First-principles data

At the r²SCAN level, BiPr$_2$Sn$_3$(010) in Cmmm shows a work function of 4.13 eV.

According to r²SCAN, Rh$_3$Si$_2$Sm(21$\bar{3}$1) in P6/mmm has a work function of 4.26 eV.

According to r²SCAN, FeMoTa$_4$(100) in Cmmm has a work function of 4.64 eV.

According to r²SCAN, Cu$_3$Ga$_8$Lu$_3$(012) in Immm has a work function of 3.94 eV.

At the r²SCAN level, FeGa$_8$Zr$_2$(101) in P4/mmm shows a work function of 4.24 eV.

At the r²SCAN level, LiPt$_2$(331) in Fd$\bar{3}$m shows a work function of 4.55 eV.

At the r²SCAN level, Mo$_6$Nb$_3$W(20$\bar{1}$) in P2$_1$/m shows a work function of 3.86 eV.

According to PBEsol, Pd$_2$Ti(110) in I4/mmm has a work function of 4.55 eV.

At the r²SCAN level, the (103) surface of HfVTc in Imma shows a work function of 3.93 eV.

According to r²SCAN, the (010) surface of NaMoN2 in Pbca has a work function of 3.31 eV.

At the r2SCAN+rVV10 level, NiSiTa(013) in Pnma (no spin) shows a work function of 4.57 eV.

According to r²SCAN, the (100) surface of Y3Sb in P42/n has a work function of 2.93 eV.